Calculated properties

## monoclinic NaAg5Si3O9 (P21/c), temperature: 300
r2SCAN results
share of the heat-carrying phonons' scattering that is by four-phonon collisions at 300 K by the Boltzmann equation in r2SCAN: 19.8 %
free path beyond which half of the heat is carried at 300 K by the Boltzmann equation in r2SCAN: 0.8 nm

## rhombohedral TmCuO2 (R-3m), temperature: 300
r2SCAN results
share of the heat-carrying phonons' scattering that is by four-phonon collisions at 300 K by the Boltzmann equation in r2SCAN: 16.1 %
free path beyond which half of the heat is carried at 300 K by the Boltzmann equation in r2SCAN: 174.3 nm

## Fe2Ga3N5 (I-4m2), temperature: 300
r2SCAN results
share of the heat-carrying phonons' scattering that is by four-phonon collisions at 300 K by the Boltzmann equation in r2SCAN: 7.1 %
free path beyond which half of the heat is carried at 300 K by the Boltzmann equation in r2SCAN: 191.3 nm

## cubic Mg4B6O13 (I-43m), temperature: 300
r2SCAN results
share of the heat-carrying phonons' scattering that is by four-phonon collisions at 300 K by the Boltzmann equation in r2SCAN: 2.9 %

## orthorhombic CuCdMnPtO6 (Pmmm), temperature: 300
r2SCAN+rVV10 results
share of the heat-carrying phonons' scattering that is by four-phonon collisions at 300 K by the Boltzmann equation in r2SCAN: 6.1 %
free path beyond which half of the heat is carried at 300 K by the Boltzmann equation in r2SCAN: 68.5 nm

## trigonal Mg3H4O (P-3m1), temperature: 300
r2SCAN+rVV10 results
share of the heat-carrying phonons' scattering that is by four-phonon collisions at 300 K by the Boltzmann equation in r2SCAN: 6.0 %
free path beyond which half of the heat is carried at 300 K by the Boltzmann equation in r2SCAN: 25.3 nm

## GeIr2Te3 (P21), temperature: 300
r2SCAN+rVV10 results
share of the heat-carrying phonons' scattering that is by four-phonon collisions at 300 K by the Boltzmann equation in r2SCAN: 2.7 %
free path beyond which half of the heat is carried at 300 K by the Boltzmann equation in r2SCAN: 91.2 nm

## Zn5Ga12O2N14 (Imm2), temperature: 300
r2SCAN results
share of the heat-carrying phonons' scattering that is by four-phonon collisions at 300 K by the Boltzmann equation in r2SCAN: 5.2 %
free path beyond which half of the heat is carried at 300 K by the Boltzmann equation in r2SCAN: 256.4 nm